| Compound | Symmetry | Case | Functional | Average volume per atom [Å^3/atom] |
|---|---|---|---|---|
| CS2 (carbon disulfide) | P42/mnm | at 0.5 gigapascals | LDA | 21 |